Computed values

compound; symmetry; functional; remark; result; expt.
TiTe2(0001) [P-3m1] on YPtSb(110) [F-43m]; -; r2SCAN+rVV10 with HSE06 band edges; this method failed a lab check: a barrier's change between two metals on one substrate; "electron barrier 0.754 eV; hole barrier -0.112 eV"; -
P-3m1 Co2AlSi2(01-11) on P-4m2 Ga2AsP(100) [zincblende (110)]; -; r2SCAN+rVV10; -; "shortest distance across 2.26 Å; interface dipole -0.312 eV"; -
MgTe2(110) [Pa-3]/Ga2AsP(100) [P-4m2] [zincblende (110)] interface; -; r2SCAN+rVV10; -; "work of separation 0.589 J/m²; shortest distance across 2.69 Å; interface dipole -0.379 eV"; -
Tl2PtCl6(110) [Fm-3m]/SnO2(110) [P42/mnm] heterojunction; -; r2SCAN+rVV10 with HSE06 band edges; -; "valence offset (film less substrate) 1.51 eV; conduction offset (film less substrate) 1.21 eV"; -
La2O2Te(103) [I4/mmm]/TbN(100) [Fm-3m] heterojunction; -; r2SCAN+rVV10 with HSE06 band edges; 4f levels left out; "valence offset (film less substrate) -0.167 eV; conduction offset (film less substrate) 1.72 eV"; -
P63/mmc Zr2InN(0001) on F-43m InP(111)B, fit 2; -; r2SCAN+rVV10; this method failed a lab check: work of separation; work of separation 3.76 J/m²; -
Pnma NiGe(101) on R-3m TlSbTe2(10-14); -; r2SCAN+rVV10; this method failed a lab check: work of separation; work of separation 1.37 J/m²; -
SrMg2Bi2(0001) [P-3m1]/NaYS2(0001) [R-3m] heterojunction; -; r2SCAN+rVV10 with HSE06 band edges; -; "valence offset (film less substrate) 3.00 eV; conduction offset (film less substrate) 0.387 eV"; -
Li3N(10-10) [P6/mmm]/Mg3BN3(10-10) [P63/mmc] heterojunction; -; r2SCAN+rVV10 with HSE06 band edges; -; "valence offset (film less substrate) 0.947 eV; conduction offset (film less substrate) 0.375 eV"; -
InGa3N4(010) [Cm] [wurtzite (11-20)]/SrTiN2(001) [P4/nmm] interface; -; r2SCAN+rVV10; -; "work of separation 2.14 J/m²; shortest distance across 2.20 Å; interface dipole 3.57 eV"; -
PbS(100) [Fm-3m]/InGaAs2(001) [P-4m2] [zincblende (100)] interface; -; r2SCAN+rVV10; -; "work of separation 0.765 J/m²; shortest distance across 2.79 Å; interface dipole -0.358 eV"; -
Fe3Co2In3; R3m; DFT-r2SCAN; -; net magnetic moment 1.32 μB per atom; -
HoN(100) [Fm-3m]/ZnO(11-20) [P63mc] heterojunction; -; r2SCAN+rVV10 with HSE06 band edges; 4f levels left out; "valence offset (film less substrate) 1.98 eV; conduction offset (film less substrate) 0.287 eV"; -
P21/m HfSe3(001) on I-42d AgInTe2(110); -; r2SCAN+rVV10 with HSE06 band edges; -; "valence offset (film less substrate) -0.324 eV; conduction offset (film less substrate) -0.294 eV"; -
R-3m Ca2AsI(0001) on F-43m GaN(110), fit 2; -; r2SCAN+rVV10; -; "work of separation 0.313 J/m²; shortest distance across 2.79 Å; interface dipole -0.857 eV"; -
R-3m CuCrO2(1-102) on I-4 ZnAl2Te4(100); -; r2SCAN+rVV10 with HSE06 band edges; -; "valence offset (film less substrate) 0.630 eV; conduction offset (film less substrate) 1.69 eV"; -
Ibam SiSe2(010) on Pm-3m RbMnF3(100); -; r2SCAN+rVV10; -; "work of separation 0.326 J/m²; shortest distance across 2.83 Å; interface dipole -0.671 eV"; -
film of Pb(111) on TiO2-terminated SrTiO3(001) (cubic perovskite type); -; r2SCAN+rVV10; this method failed a lab check: a work of adhesion's change between two substrates; "work of separation 0.580 J/m²; work of adhesion (at most twice the metal's surface energy) 0.581 J/m²; contact angle 75.7 degrees"; -
Fm-3m Pb(111) on P-3m1 PtS2(0001); -; r2SCAN+rVV10; -; "shortest distance across 3.33 Å; interface dipole -1.54 eV"; -
Cc Cu2SnS3(010) on Pnma NdScO3(100); -; r2SCAN+rVV10 with HSE06 band edges; 4f levels left out; "valence offset (film less substrate) 2.67 eV; conduction offset (film less substrate) -2.84 eV"; -
I4/m Nb21S8(100) on R-3m Al4C3(0001); -; r2SCAN+rVV10 with HSE06 band edges; this method failed a lab check: a barrier's change between two metals on one substrate; "electron barrier 0.719 eV; hole barrier 1.42 eV"; -
TiS2(0001) [P-3m1]/NiPS3(001) [C2/m] heterojunction; -; r2SCAN+rVV10 with HSE06 band edges; -; "valence offset (film less substrate) 0.904 eV; conduction offset (film less substrate) -1.47 eV"; -
CoPt(001) [P4/mmm]/WO3(001) [P4/nmm] interface; -; r2SCAN+rVV10; -; "shortest distance across 2.03 Å; interface dipole -1.42 eV"; -
Te(10-10) [P3121]/GeTe(11-20) [R3m] interface, fit 2; -; r2SCAN+rVV10; -; "work of separation 0.313 J/m²; shortest distance across 3.10 Å; interface dipole -0.122 eV"; -
Pd(111) [Fm-3m] on CdAs2(100) [I4122], fit 2; -; r2SCAN+rVV10 with HSE06 band edges; this method failed a lab check: a barrier's change between two metals on one substrate; "electron barrier 0.0942 eV; hole barrier 0.815 eV"; -
Hf on Si(001); -; r2SCAN with HSE06 band edges; -; "electron barrier 0.117 eV; hole barrier 1.00 eV"; Hf on Si: Schottky barrier for electrons = 0.58 eV (300 K), Schottky barrier for holes = 0.63 eV (p-type)
V4MoMn; P4/mmm, No. 123; DFT-r2SCAN; -; "largest atomic moment 2.16 μB; magnetisation 0.00 T; size of the spin polarisation at Fermi level 0.00 %"; -
film of Nb(110) on ZrO2(111) (baddeleyite structure); -; r2SCAN+rVV10; this method failed a lab check: a work of adhesion's change between two substrates; "work of separation 2.17 J/m²; work of adhesion (at most twice the metal's surface energy) 2.17 J/m²; contact angle 97.1 degrees"; -
Mo3Ir/a-SiO2; -; DFT-r2SCAN; a learned potential made the glass; "effective work function 4.27 eV; work function of the parted electrode 4.20 eV; unrelaxed work of separation 1.65 J/m²"; -
InSb(110) [F-43m]/OsSi(110) [P213] interface; -; r2SCAN+rVV10; -; "work of separation 2.00 J/m²; shortest distance across 2.73 Å; interface dipole -1.39 eV"; -
P4/mmm FePt(001) on Pm-3m KMgF3(100); -; r2SCAN+rVV10; -; "shortest distance across 2.35 Å; interface dipole 1.91 eV"; -
Mg2GeO4(111) [Fd-3m]/La4Ti3O12(0001) [R-3] interface; -; r2SCAN+rVV10; -; "work of separation 2.87 J/m²; shortest distance across 2.03 Å; interface dipole -0.500 eV"; -